{"formula": "amorphous oxide with a metal composition of In:Ga:Zn = 1:4:1", "case": "Ga atom (bonded to 4 O; 3.16 Å from the defect) at interstitial H (charge +1; as a hydroxyl; nearest metals Ga at 2.5 Å, Ga at 2.6 Å, Ga at 2.6 Å, Ga at 3.1 Å and Ga at 3.2 Å)", "xc": "r²SCAN", "remark": "not checked against measurements; a learned potential made the glass; without the cell's charged background, about 0.2 eV higher per unit of positive charge; with the core hole its sign may differ", "Ga 1s binding energy shift in the initial-state approximation, relative to the Ga mean in the pristine film [eV]": 0.13, "initial-state contribution to the Ga 1s binding energy shift, referenced to the same atom with no defect present [eV]": 0.03}
{"formula": "gallium zinc oxide (amorphous, 2 Ga per 1 Zn)", "case": "Ga atom (with a share of the trapped electrons; neighbours O at 1.79, 1.97 and 1.99 Å; nearest metal Ga at 2.44 Å; 1.23 Å from the defect) at an O vacancy (charge 0; the missing O was bonded to 2 Ga and 1 Zn; nearest metals Ga at 1.2 Å, Ga at 1.5 Å, Zn at 2.7 Å, Ga at 3.5 Å and Zn at 3.6 Å)", "xc": "r²SCAN", "remark": "not checked against measurements; a learned potential made the glass; includes a lasting rearrangement of the glass; with the core hole its sign may differ", "Ga 1s binding energy shift in the initial-state approximation, relative to the Ga mean in the pristine film [eV]": 0.07, "initial-state contribution to the Ga 1s binding energy shift, referenced to the same atom with no defect present [eV]": 0.14}
{"formula": "amorphous In-Ga oxide (In:Ga = 1:5)", "case": "Ga atom (bonded to 4 O; 3.16 Å from the defect) at an O vacancy holding two H (charge +2; as one H on metal and a hydroxyl; the missing O was bonded to 1 In and 2 Ga; nearest metals Ga at 1.8 Å, Ga at 1.9 Å, In at 2.5 Å, Ga at 3.2 Å and Ga at 3.6 Å)", "xc": "r²SCAN", "remark": "not checked against measurements; a learned potential made the glass; without the cell's charged background, about 0.2 eV higher per unit of positive charge; with the core hole its sign may differ", "Ga 1s binding energy shift in the initial-state approximation, relative to the Ga mean in the pristine film [eV]": -0.26, "initial-state contribution to the Ga 1s binding energy shift, referenced to the same atom with no defect present [eV]": 0.47}
{"formula": "Ga2O3 in the amorphous state", "case": "Ga atom (bonded to 5 O; 3.43 Å from the defect) at interstitial H (charge -1; as H on metal; nearest metals Ga at 1.6 Å, Ga at 1.8 Å, Ga at 2.8 Å, Ga at 2.9 Å and Ga at 3.0 Å)", "xc": "r²SCAN", "remark": "not checked against measurements; a learned potential made the glass; usually not the lowest form at this charge; without the cell's charged background, about 0.2 eV higher per unit of positive charge; with the core hole its sign may differ", "Ga 1s binding energy shift in the initial-state approximation, relative to the Ga mean in the pristine film [eV]": -0.39, "initial-state contribution to the Ga 1s binding energy shift, referenced to the same atom with no defect present [eV]": -0.08}
{"formula": "amorphous InGaZnO4 with a low mass density of 5.24 g cm⁻³", "case": "Ga atom (bonded to 4 O; 3.99 Å from the defect) at an O vacancy with one H 2.8 Å away (charge -1; as H on metal; the missing O was bonded to 2 Ga and 2 Zn; the metals nearest to the vacant site are Ga at 1.5 Å, Ga at 1.6 Å, Zn at 2.5 Å, Zn at 2.8 Å and Ga at 3.6 Å)", "xc": "r²SCAN", "remark": "not checked against measurements; a learned potential made the glass; metals trap two of the electrons, and in HSE06 such forms are almost never as stable as charge +1; without the cell's charged background, about 0.2 eV higher per unit of positive charge; with the core hole its sign may differ", "Ga 1s binding energy shift in the initial-state approximation, relative to the Ga mean in the pristine film [eV]": -0.01, "initial-state contribution to the Ga 1s binding energy shift, referenced to the same atom with no defect present [eV]": -0.08}
{"formula": "amorphous Ga-Zn oxide (Ga:Zn = 5:1)", "case": "Ga atom (bonded to 4 O; 3.95 Å from the defect) at an O vacancy holding one H (charge +1; as H on metal; the missing O was bonded to 3 Ga; nearest metals Ga at 1.6 Å, Ga at 1.9 Å, Ga at 2.3 Å, Ga at 3.2 Å and Ga at 3.6 Å)", "xc": "r²SCAN", "remark": "not checked against measurements; a learned potential made the glass; includes a lasting rearrangement of the glass; without the cell's charged background, about 0.2 eV higher per unit of positive charge; with the core hole its sign may differ", "Ga 1s binding energy shift in the initial-state approximation, relative to the Ga mean in the pristine film [eV]": -0.18, "initial-state contribution to the Ga 1s binding energy shift, referenced to the same atom with no defect present [eV]": -0.27}
{"formula": "amorphous oxide with a metal composition of In:Ga:Zn = 2:3:1", "case": "Ga atom (bonded to 5 O; 3.79 Å from the defect) at an O vacancy holding two H (charge +2; as one H on metal and a hydroxyl; the missing O was bonded to 1 In and 2 Ga; nearest metals Ga at 1.8 Å, In at 2.2 Å, Ga at 2.5 Å, Ga at 3.4 Å and Ga at 3.8 Å)", "xc": "r²SCAN", "remark": "not checked against measurements; a learned potential made the glass; without the cell's charged background, about 0.2 eV higher per unit of positive charge; with the core hole its sign may differ", "Ga 1s binding energy shift in the initial-state approximation, relative to the Ga mean in the pristine film [eV]": 0.68, "initial-state contribution to the Ga 1s binding energy shift, referenced to the same atom with no defect present [eV]": 0.19}
{"formula": "indium gallium oxide (amorphous, 2 In per 1 Ga)", "case": "Ga atom (neighbours O at 1.81, 1.86, 1.92 and 1.97 Å; nearest metal Ga at 2.85 Å; 3.72 Å from the defect) at an O vacancy (charge +2; the missing O was bonded to 2 In and 1 Ga; nearest metals Ga at 2.0 Å, In at 2.3 Å, In at 2.5 Å, Ga at 2.7 Å and In at 3.0 Å)", "xc": "r²SCAN", "remark": "not checked against measurements; a learned potential made the glass; without the cell's charged background, about 0.2 eV higher per unit of positive charge; with the core hole its sign may differ", "Ga 1s binding energy shift in the initial-state approximation, relative to the Ga mean in the pristine film [eV]": 0.41, "initial-state contribution to the Ga 1s binding energy shift, referenced to the same atom with no defect present [eV]": 0.59}
{"formula": "amorphous In-Ga-Zn oxide (In:Ga:Zn = 4:1:1)", "case": "Ga atom (with a share of the trapped electrons; neighbours O at 1.86, 1.91 and 1.92 Å; nearest metal Zn at 2.41 Å; 1.97 Å from the defect) at an O vacancy (charge 0; the missing O was bonded to 2 In, 1 Ga and 1 Zn; nearest metals Zn at 1.7 Å, Ga at 2.0 Å, In at 2.4 Å, In at 2.6 Å and Ga at 3.2 Å)", "xc": "r²SCAN", "remark": "not checked against measurements; a learned potential made the glass; with the core hole its sign may differ", "Ga 1s binding energy shift in the initial-state approximation, relative to the Ga mean in the pristine film [eV]": -0.31, "initial-state contribution to the Ga 1s binding energy shift, referenced to the same atom with no defect present [eV]": -0.24}
{"formula": "indium gallium oxide (amorphous, 1 In per 1 Ga)", "case": "Ga atom (bonded to 5 O; to 4 O without the defect; 3.60 Å from the defect) at an O vacancy holding one H (charge -1; as H on metal; the missing O was bonded to 3 In and 1 Ga; nearest metals Ga at 1.5 Å, In at 2.4 Å, In at 2.4 Å, In at 2.5 Å and Ga at 3.6 Å)", "xc": "r²SCAN", "remark": "not checked against measurements; a learned potential made the glass; it may ionize in a larger cell; metals trap two of the electrons, and in HSE06 such forms are almost never as stable as charge +1; without the cell's charged background, about 0.2 eV higher per unit of positive charge; with the core hole its sign may differ", "Ga 1s binding energy shift in the initial-state approximation, relative to the Ga mean in the pristine film [eV]": 0.11, "initial-state contribution to the Ga 1s binding energy shift, referenced to the same atom with no defect present [eV]": -0.36}
{"formula": "amorphous In-Ga-Zn oxide (In:Ga:Zn = 3:1:1)", "case": "Ga atom (bonded to 5 O; 3.81 Å from the defect) at an O vacancy with one H 2.2 Å away (charge -1; as H on metal; the missing O was bonded to 4 In; the metals nearest to the vacant site are In at 1.8 Å, In at 2.0 Å, In at 2.4 Å, In at 2.6 Å and In at 3.7 Å)", "xc": "r²SCAN", "remark": "not checked against measurements; a learned potential made the glass; it may ionize in a larger cell; metals trap two of the electrons, and in HSE06 such forms are almost never as stable as charge +1; without the cell's charged background, about 0.2 eV higher per unit of positive charge; with the core hole its sign may differ", "Ga 1s binding energy shift in the initial-state approximation, relative to the Ga mean in the pristine film [eV]": -0.07, "initial-state contribution to the Ga 1s binding energy shift, referenced to the same atom with no defect present [eV]": -0.10}
{"formula": "gallium zinc oxide (amorphous, 1 Ga per 5 Zn)", "case": "Ga atom (bonded to 4 O; 3.58 Å from the defect) at an O vacancy holding one H (charge -1; as H on metal; the missing O was bonded to 4 Zn; nearest metals Zn at 1.6 Å, Zn at 1.7 Å, Zn at 1.7 Å, Zn at 2.2 Å and Zn at 3.5 Å)", "xc": "r²SCAN", "remark": "not checked against measurements; a learned potential made the glass; metals trap two of the electrons, and in HSE06 such forms are almost never as stable as charge +1; without the cell's charged background, about 0.2 eV higher per unit of positive charge; with the core hole its sign may differ", "Ga 1s binding energy shift in the initial-state approximation, relative to the Ga mean in the pristine film [eV]": -0.12, "initial-state contribution to the Ga 1s binding energy shift, referenced to the same atom with no defect present [eV]": -0.10}
{"formula": "amorphous Ga-Zn oxide (Ga:Zn = 1:1)", "case": "Ga atom (with a share of the trapped electrons; neighbours O at 1.87, 1.90 and 1.93 Å; nearest metal Zn at 2.43 Å; 4.28 Å from the defect) at an O vacancy holding one H (charge -1; as H on metal; the missing O was bonded to 1 Ga and 3 Zn; nearest metals Zn at 1.7 Å, Zn at 1.9 Å, Ga at 2.2 Å, Zn at 2.6 Å and Ga at 3.2 Å)", "xc": "r²SCAN", "remark": "not checked against measurements; a learned potential made the glass; metals trap two of the electrons; without the cell's charged background, about 0.2 eV higher per unit of positive charge; with the core hole its sign may differ", "Ga 1s binding energy shift in the initial-state approximation, relative to the Ga mean in the pristine film [eV]": -0.42, "initial-state contribution to the Ga 1s binding energy shift, referenced to the same atom with no defect present [eV]": -0.23}
{"formula": "amorphous oxide with a metal composition of In:Ga:Zn = 1:3:6", "case": "Ga atom (bonded to 4 O; 3.72 Å from the defect) at an O vacancy holding one H (charge -1; as H on metal; the missing O was bonded to 1 Ga and 3 Zn; nearest metals Zn at 1.5 Å, Ga at 1.7 Å, Zn at 2.0 Å, Zn at 2.3 Å and Ga at 3.4 Å)", "xc": "r²SCAN", "remark": "not checked against measurements; a learned potential made the glass; metals trap two of the electrons, and in HSE06 such forms are almost never as stable as charge +1; without the cell's charged background, about 0.2 eV higher per unit of positive charge; with the core hole its sign may differ", "Ga 1s binding energy shift in the initial-state approximation, relative to the Ga mean in the pristine film [eV]": 0.04, "initial-state contribution to the Ga 1s binding energy shift, referenced to the same atom with no defect present [eV]": -0.23}
{"formula": "amorphous In-Ga-Zn oxide (In:Ga:Zn = 1:1:4)", "case": "Ga atom (bonded to 4 O; 2.56 Å from the defect) at interstitial H (charge +1; as a hydroxyl; nearest metals Zn at 2.3 Å, Ga at 2.6 Å, Ga at 2.7 Å, In at 2.9 Å and Zn at 2.9 Å)", "xc": "r²SCAN", "remark": "not checked against measurements; a learned potential made the glass; without the cell's charged background, about 0.2 eV higher per unit of positive charge; with the core hole its sign may differ", "Ga 1s binding energy shift in the initial-state approximation, relative to the Ga mean in the pristine film [eV]": 0.05, "initial-state contribution to the Ga 1s binding energy shift, referenced to the same atom with no defect present [eV]": 0.18}
{"formula": "indium gallium oxide (amorphous, 1 In per 2 Ga)", "case": "Ga atom (bonded to 4 O; 3.78 Å from the defect) at interstitial H (charge +1; as a hydroxyl; nearest metals Ga at 2.2 Å, Ga at 2.4 Å, Ga at 2.5 Å, In at 2.9 Å and Ga at 3.3 Å)", "xc": "r²SCAN", "remark": "not checked against measurements; a learned potential made the glass; without the cell's charged background, about 0.2 eV higher per unit of positive charge; with the core hole its sign may differ", "Ga 1s binding energy shift in the initial-state approximation, relative to the Ga mean in the pristine film [eV]": -0.15, "initial-state contribution to the Ga 1s binding energy shift, referenced to the same atom with no defect present [eV]": 0.06}